Computed values

Within PBE0@PBE, trigonal As2CaCd2 in P-3m1, trigonal is found to have a theoretical minimum direct energy gap of 1.427 eV.
A two-dimensional (2D) nanosheet of rhombohedral BiSbTe3 in R3m, rhombohedral (3-layer stack) was studied in vdW-DF-cx, where its theoretical minimum direct energy gap equals 0.332 eV.